DFT results

Compound; System; Functional; Remark; Result
H-terminated Si(001)-(2×1) with one C atom in the nearest equivalent surface site not bonded to the reaction site; reaction H* + H* → H2(g) (recombinative desorption) at the two atoms of one dimer (Si-H and Si-H), 2.36 nm² surface cell; rev-vdW-DF2//r²SCAN+rVV10; r2SCAN+rVV10 missed its lab check on barriers; "activation barrier 2.49 eV; reverse barrier (from the adsorbed products) 0.60 eV"
Ge(111) with one Cl on each top Ge atom; "etch step (*Ge)2GeCl2 + HCl(g) → (*Ge)GeCl3 + *GeH (HCl breaking the Ge-Ge back bond; once the site has reacted with 1 HCl), 1.25 nm² surface cell"; rev-vdW-DF2//r²SCAN+rVV10; "r2SCAN+rVV10 missed its lab check on barriers; a barrierless path may exist; a higher saddle may lie on the way; includes the strain of a crowded layer; other bonds change too; the saddle covers only a later part of the step"; "activation barrier (from the adsorbed state) 0.83 eV; transition-state energy (relative to the separated reactants) 0.68 eV; overall barrier (largest rise from any state to a later one) 0.83 eV"
bare (111) face of copper; "reaction Hf(NMe2)4 → Hf(NMe2)3* + NMe2* (Hf(NMe2)4 = tetrakis(dimethylamido)hafnium) at a full inhibitor layer of CF3COOH (bound by CF3COOH → C2O2F3* + ½ H2; 6.1 per nm²), 1.48 nm² supercell"; rev-vdW-DF2//r²SCAN+rVV10; "not checked against measurements; a lower path may exist; from a constrained structure, not a true saddle; the adsorbed precursor is ionized, so this holds only at about one per cell; the inhibitors move aside, over an unknown barrier"; activation barrier (from the adsorbed state) 5.14 eV
amorphous Al2O3 with 7.2×10¹⁴ OH/cm²; reaction OH* + EtSH → SEt* + H2O (EtSH = ethanethiol), 1.11 nm² supercell; r²SCAN+rVV10; "this method missed its lab check on barriers; an unconfirmed saddle; one patch of a glass that a learned potential made; other bonds change too; the slab has a lower form"; "activation barrier (from the adsorbed state) 0.67 eV; transition-state energy (relative to the separated reactants) -0.18 eV"
(001)-oriented silicon with a chemisorbed hydrogen adlayer (2×1 reconstruction); reaction GeCl2(g) + H* → GeHCl2* (insertion in a surface bond) at a surface Ge atom next to Ge, 2.36 nm² supercell; RPBE//r²SCAN+rVV10; not checked against measurements; "activation barrier (from the adsorbed state) 1.00 eV; transition-state energy (relative to the separated reactants) 1.28 eV; reverse barrier 1.60 eV; overall barrier (largest rise from any state to a later one) 1.28 eV"
β-Si3N4(0001) substrate with reactive-site densities of 6.0 NH2/nm² and 6.0 NH/nm²; reaction N-H* + Si(OEt)4 → N-Si(OEt)3* + EtOH (first ligand exchange), 1.50 nm² surface cell; rev-vdW-DF2//r²SCAN+rVV10; "r2SCAN+rVV10 missed its lab check on barriers; a higher saddle may lie on the way"; "activation barrier (from the adsorbed state) 1.18 eV; transition-state energy (relative to the separated reactants) 0.44 eV; reverse barrier (from the adsorbed products) 0.72 eV; overall barrier (largest rise from any state to a later one, desorption included) 1.18 eV"
Si(100)-(2×1), with one H on each dimer atom; etch step (*Si)2(*SiH)SiH + HCl(g) → (*Si)2(*SiH)SiCl + H2(g) (HCl replacing H), 1.18 nm² cell; rev-vdW-DF2//r²SCAN+rVV10; r2SCAN+rVV10 missed its lab check on barriers; "activation barrier (from the adsorbed state) 1.16 eV; transition-state energy (relative to the separated reactants) 0.99 eV; reverse barrier (from the adsorbed products) 1.89 eV; overall barrier (largest rise from any state to a later one, desorption included) 1.16 eV"
bare (110) face of tungsten; "reaction C4H12NSi* + H2O → C4H13NSi + OH* at a full inhibitor layer of bis(dimethylamino)dimethylsilane (bound by SiMe2(NMe2)2 → SiC4H12N* + C2H6N*; 1.3 per nm²), 1.48 nm² supercell"; RPBE//r²SCAN+rVV10; "r2SCAN+rVV10 missed its lab check on layers' densities and losses; the products lie above the transition state"; "activation barrier (from the adsorbed state) 0.31 eV; transition-state energy (relative to the separated reactants) 0.80 eV"